Calculated properties

We ran PBEsol0 on FrAg4Br5 (space group Immm) and found that its computed energy band gap is 2.33 eV.
When YHgO6I (space group P312) (fixed AcHgO6I cell) is calculated with r²SCAN+D3(BJ), the softest optical mode frequency at q = 0 (negative if unstable) is 37.35 1/cm, the relative permittivity εr (electronic contribution, averaged over directions) is 4.101 and the zero-frequency electronic refractive index (directional average) is 2.025.
When SrO2 (space group Cmcm) is calculated with DFT-HSE06, the computed energy band gap is 4.46 eV.
We ran PET-OMat-S+D3(BJ) (machine-learned potential) on InGaAl2P4 (space group P-42m) and found that its enthalpy of formation is -0.43 eV atom⁻¹.
We ran MS0 on NbTiSi (space group I4/mmm) (fixed HfTiSi cell) and found that its near-Fermi-level density of states (DOS, window half-width ≈ 0.2 eV) is 0.666 states/eV per atom.
When K2NaOI (space group P4/mmm) is calculated with DFT-PBEsol, the softest optical mode frequency at q = 0 (negative if unstable) is 53.40 1/cm.
When Ca3STe2 (space group I4/mmm) is calculated with DFT-r2SCAN (remark: doubtful), the electron band mass is 0.37 m₀.
In the lab, P2O3 (P21/m) shows a static permittivity of 3.2 (295 K, solid at melting point, slightly impure sample). We ran DFT-PBEsol on P2O3 (space group Fdd2) and found that its total (electronic + ionic) dielectric constant is 5.0.
When LaScGa2 (space group P4/mmm) (ε_[001] = -1%, uniaxial) is calculated with DFT-r2SCAN, the computed energy band gap is 0.00 eV.
We ran r²SCAN+SOC on AlB3P2Sb2 (space group Cmm2) and found that its mean atomic volume is 17.0 Å³ per atom.
We ran PET-OMAD-S (machine-learned potential) on MgAl2O4 (space group R3m) and found that its structural energy difference relative to the Fd-3m form is 51.25 meV per atom.
We ran PET-OMat-S (machine-learned potential) on LaZn3Si (space group I4mm) and found that its isotropic shear modulus μ (Hill approximation) is 52.20 GPa, its E_Hill is 127.6 GPa, its C11 is 138.9 GPa, its C12 is 42.28 GPa, its C13 is 51.75 GPa and its C33 is 121.2 GPa.
When InGaNAs (space group R3m) (biaxially strained by -1% in the (0001) plane) is calculated with DFT-PBEsol, the mean atomic volume is 18.7 Å³ per atom.
When NbOClBr2 (space group C2) is calculated with r²SCAN+D3(BJ), the directional harmonic mean hole mass ⟨1/mh*⟩⁻¹ is 1.977 m₀.
We ran DFT-HSE06 on GdCuO2 (space group P63/mmc) (at 1.5 GPa) and found that its largest single-site spin moment (m_max) is 6.933 μB.
When Ta2TiN3 (space group Amm2) is calculated with HISS+SOC, the computed energy band gap is 0.00 eV.
When Tl2PdHgCl6 (space group C2/m) is calculated with DFT-PBEsol, the mean atomic volume is 27.8 Å³ per atom.
We ran HSE12s on Fe6Co4NiPd (space group C2/m) (remark: doubtful: the cell isn't fully relaxed) and found that its computed energy band gap is 0.00 eV.
When VGe2 (space group I4/mmm) is calculated with DFT-r2SCAN, the near-Fermi-level density of states (DOS, window half-width ≈ 0.2 eV) is 0.408 states/eV per atom and the avg. Fermi velocity vF is 5.188 10⁵ m/s.
We ran r²SCAN+D3(BJ)-ATM on KLiSn2Br6 (space group R3) and found that its softest optical mode frequency at q = 0 (negative if unstable) is 31.11 1/cm, its relative permittivity εr (electronic contribution, averaged over directions) is 4.249 and its zero-frequency electronic refractive index (directional average) is 2.061.
When AgInGeO4 (space group I-4) is calculated with DFT-PBEsol, the isotropic shear modulus μ (Hill approximation) is 12.06 GPa, the E_Hill is 33.94 GPa, the C11 is 91.94 GPa, the C12 is 67.32 GPa and the C13 is 57.88 GPa.
When ScAlNAs (space group R3m) is calculated with DFT-PBEsol, the near-Fermi-level density of states (DOS, window half-width ≈ 0.2 eV) is 0.235 states/eV per atom.
When Mg2CdZnO4 (space group Cm) (biaxially strained by -0.5% in the (001) plane) is calculated with DFT-HSE06, the computed Eg (direct) is 2.973 eV.
When GeSi3 (space group Pmmn) (biaxially strained by +3% in the (001) plane, cell otherwise fixed) is calculated with DFT-PBEsol, the strain energy is 22.20 meV per atom and the average in-plane stress (tensile positive) is 5.394 GPa.